## reaction TiCl4(g) + 5/2 SiH3N(CH3)2(g) → TiSi2(s) + 5/2 CH3NCH2(g) + 1/2 SiCl2(g) + 7/2 H2(g) + 3 HCl(g)
CCSD(T) with measured sublimation enthalpies and rev-vdW-DF2's formation energy of the solid results
ΔH_298K for the reaction: 5.35 eV

## α-cristobalite SiO2(101) with 4.9 single silanols per nm², band of the bend of OH bonded to Si (mixed with the Si-O stretch of OH bonded to Si; the lower in wavenumber of 2 such; 3 modes per cell) at the reacting site after the step O-H* + Hf(OMe)4 → O-Hf(OMe)3* + MeOH, 1.6 nm² cell
r²SCAN+rVV10 results
remark: not checked against measurements; the product may have lower forms
IR band intensity per simulation cell (electric field along the surface normal): 170 km/mol